DFT results

tantalum tungsten niobium carbide (Ta2WNbC4) in Cmmm by PBEsol+DMFT → theoretical band gap 0.00 eV
copper mercury aluminum sulfide (CuHg2AlS4) in I-4 by PBEsol → theoretical band gap 0.22 eV